Calculated properties

Within hybrid DFT (HSE06), CoSi (C2/m) is found to have an electronic DOS in a window of about ±0.2 eV centered on the Fermi energy of 0.458 states/eV per atom and a ⟨vF⟩ of 5.924 10⁵ m/s.
Within MS-PBEl, CaIrRhO6 (P312) is found to have an electronic DOS in a window of about ±0.2 eV centered on the Fermi energy of 0.592 states/eV per atom, a near-EF spin polarization of 70.51 % and a max. atomic spin moment ms of 0.842 μB.